r²SCAN predicts that SrLa2ZrO6 in R3 has an electrons per atom (filled shells, O 2p) of 4.9 and a band centre from the valence band top (filled shells, O 2p) of -1.37 eV.

r2SCAN+rVV10 gives Ba₂ScGaS₅ in #36 an electrons per atom (filled shells, Ba 5p) of 6.0, a band centre from the valence band top (filled shells, Ba 5p) of -11.60 eV, an electrons per atom (filled shells, Sc 3d) of 1.6, an electrons per atom (filled shells, Ga 4s) of 1.0, a band centre from the valence band top (filled shells, Ga 4s) of -7.30 eV and an electrons per atom (filled shells, Ga 4p) of 1.7.

r²SCAN gives BaPdP₂ in #63 an electrons per atom (filled shells, Ba 5p) of 6.0, a band centre from the Fermi level (filled shells, Ba 5p) of -13.08 eV, an electrons per atom (filled shells, Pd 4d) of 9.2, a band centre from the Fermi level (filled shells, Pd 4d) of -3.56 eV, an electrons per atom (filled shells, P 3p) of 3.9 and a band centre from the Fermi level (filled shells, P 3p) of -3.19 eV.

r²SCAN predicts that RaSbO₂Cl in #63 has an electrons per atom (filled shells, Sb 5s) of 1.5, a band centre from the valence band top (filled shells, Sb 5s) of -6.52 eV, an electrons per atom (filled shells, Sb 5p) of 1.6, a band centre from the valence band top (filled shells, Sb 5p) of -3.42 eV, an electrons per atom (filled shells, O 2p) of 5.1 and a band centre from the valence band top (filled shells, O 2p) of -2.97 eV.

r²SCAN gives Sr₂MgIn₄Ga₃ in #115 an electrons per atom (filled shells, In 5s) of 1.2, a band centre from the Fermi level (filled shells, In 5s) of -5.95 eV, an electrons per atom (filled shells, In 5p) of 2.4, a band centre from the Fermi level (filled shells, In 5p) of -2.97 eV, an electrons per atom (filled shells, Ga 4s) of 1.2 and a band centre from the Fermi level (filled shells, Ga 4s) of -6.66 eV.

r2SCAN+rVV10 gives C₁₇H₁₃AgClN₃O₄S in #2 an electrons per atom (filled shells, Ag 4d) of 9.8, a band centre from the valence band top (filled shells, Ag 4d) of -2.24 eV, an electrons per atom (filled shells, C 2p) of 2.6, a band centre from the valence band top (filled shells, C 2p) of -5.41 eV, an electrons per atom (filled shells, O 2p) of 4.8 and a band centre from the valence band top (filled shells, O 2p) of -3.55 eV.

r2SCAN+rVV10 gives TaSeBr in #12 an electrons per atom (filled shells, Ta 5d) of 3.9, a band centre from the Fermi level (filled shells, Ta 5d) of -2.93 eV, an electrons per atom (filled shells, Se 4p) of 4.3, a band centre from the Fermi level (filled shells, Se 4p) of -3.33 eV, an electrons per atom (filled shells, Br 4p) of 5.2 and a band centre from the Fermi level (filled shells, Br 4p) of -4.88 eV.

r2SCAN+U predicts that Pb₂V₅O₁₂ in #13 has an electrons per atom (filled shells, Pb 6s) of 1.9, a band centre from the valence band top (filled shells, Pb 6s) of -6.39 eV, an electrons per atom (filled shells, Pb 6p) of 0.8, a band centre from the valence band top (filled shells, Pb 6p) of -4.78 eV, an electrons per atom (filled shells, V 3d) of 3.0 and a band centre from the valence band top (filled shells, V 3d) of -3.57 eV.

r²SCAN gives Y₂RuAuGa₄ in #38 an electrons per atom (filled shells, Ga 4s) of 1.1, a band centre from the Fermi level (filled shells, Ga 4s) of -6.64 eV, an electrons per atom (filled shells, Ga 4p) of 2.2 and a band centre from the Fermi level (filled shells, Ga 4p) of -2.98 eV.

r²SCAN gives Y₄AlSb in #216 an electrons per atom (filled shells, Sb 5p) of 3.8 and a band centre from the Fermi level (filled shells, Sb 5p) of -3.12 eV.

r2SCAN+rVV10 predicts that C₅H₆N₃NaO₇ in #11 has an electrons per atom (filled shells, C 2p) of 2.4, a band centre from the valence band top (filled shells, C 2p) of -4.96 eV, an electrons per atom (filled shells, O 2p) of 4.6, a band centre from the valence band top (filled shells, O 2p) of -3.25 eV, an electrons per atom (filled shells, N 2p) of 2.4 and a band centre from the valence band top (filled shells, N 2p) of -5.67 eV.

r²SCAN gives Zr₄CoGa₁₂ in #229 an electrons per atom (filled shells, Zr 4d) of 3.2, a band centre from the Fermi level (filled shells, Zr 4d) of -2.97 eV, an electrons per atom (filled shells, Co 3d) of 8.1, a band centre from the Fermi level (filled shells, Co 3d) of -2.04 eV, an electrons per atom (filled shells, Ga 4s) of 1.0 and a band centre from the Fermi level (filled shells, Ga 4s) of -7.10 eV.

r²SCAN gives CaYPdAu in #216 an electrons per atom (filled shells, Y 4d) of 2.2, a band centre from the Fermi level (filled shells, Y 4d) of -2.33 eV, an electrons per atom (filled shells, Pd 4d) of 9.5, a band centre from the Fermi level (filled shells, Pd 4d) of -3.01 eV, an electrons per atom (filled shells, Au 5d) of 9.7 and a band centre from the Fermi level (filled shells, Au 5d) of -5.08 eV.

r²SCAN predicts that neptunium monocarbide (NpC) in #166 has an electrons per atom (filled shells, Np 6d) of 2.4, an electrons per atom (filled shells, Np 5f) of 3.7, a band centre from the Fermi level (filled shells, Np 5f) of -1.11 eV, an electrons per atom (filled shells, C 2p) of 2.9 and a band centre from the Fermi level (filled shells, C 2p) of -1.93 eV.

r2SCAN+rVV10 predicts that C13H17BrCl2N2OPtS in P-1 has an electrons per atom (filled shells, N 2p) of 3.0, a band centre from the valence band top (filled shells, N 2p) of -5.63 eV, an electrons per atom (filled shells, H 1s) of 0.6, a band centre from the valence band top (filled shells, H 1s) of -5.64 eV, an electrons per atom (filled shells, Pt 5d) of 8.6 and a band centre from the valence band top (filled shells, Pt 5d) of -2.03 eV.

r2SCAN+rVV10 gives KCu₂VBr₈ in #2 an electrons per atom (filled shells, Br 4p) of 5.4 and a band centre from the valence band top (filled shells, Br 4p) of -2.64 eV.

r²SCAN gives Y₂Rh₃IrSi₄ in #115 an electrons per atom (filled shells, Si 3p) of 2.8 and a band centre from the Fermi level (filled shells, Si 3p) of -4.21 eV.

r²SCAN predicts that Pt₂Sc₂O₇ in #227 has an electrons per atom (filled shells, Pt 5d) of 7.6, a band centre from the valence band top (filled shells, Pt 5d) of -3.50 eV, an electrons per atom (filled shells, Sc 3d) of 1.1, a band centre from the valence band top (filled shells, Sc 3d) of -3.40 eV, an electrons per atom (filled shells, O 2p) of 4.9 and a band centre from the valence band top (filled shells, O 2p) of -3.57 eV.

r2SCAN+rVV10 predicts that skutterudite Sn₃Ir₂Te₃ has an electrons per atom (filled shells, Sn 5s) of 1.5, a band centre from the valence band top (filled shells, Sn 5s) of -7.34 eV, an electrons per atom (filled shells, Sn 5p) of 2.4, a band centre from the valence band top (filled shells, Sn 5p) of -3.42 eV, an electrons per atom (filled shells, Ir 5d) of 8.1 and a band centre from the valence band top (filled shells, Ir 5d) of -3.02 eV.

r²SCAN predicts that La₂Rh₃Pt in #166 has an electrons per atom (filled shells, Pt 5d) of 8.8 and a band centre from the Fermi level (filled shells, Pt 5d) of -3.70 eV.

r2SCAN+rVV10 gives P₃N₃Br₃F₃ in #36 an electrons per atom (filled shells, F 2p) of 5.5 and a band centre from the valence band top (filled shells, F 2p) of -5.79 eV.

r2SCAN+rVV10 predicts that Ba₃InSb₃ in #62 has an electrons per atom (filled shells, Ba 5p) of 6.0, a band centre from the valence band top (filled shells, Ba 5p) of -13.60 eV, an electrons per atom (filled shells, In 5s) of 1.2, a band centre from the valence band top (filled shells, In 5s) of -5.88 eV, an electrons per atom (filled shells, In 5p) of 2.1 and an electrons per atom (filled shells, Sb 5s) of 1.7.

r2SCAN+rVV10 predicts that Ca₂SnBi in #123 has an electrons per atom (filled shells, Bi 6p) of 4.2 and a band centre from the Fermi level (filled shells, Bi 6p) of -2.66 eV.

r²SCAN predicts that DyFe₂SiC in #63 has an electrons per atom (filled shells, Dy 5d) of 2.2, an electrons per atom (filled shells, Fe 3d) of 6.8, a band centre from the Fermi level (filled shells, Fe 3d) of -2.76 eV, an electrons per atom (filled shells, Si 3p) of 3.1, a band centre from the Fermi level (filled shells, Si 3p) of -3.75 eV and an electrons per atom (filled shells, C 2p) of 3.3.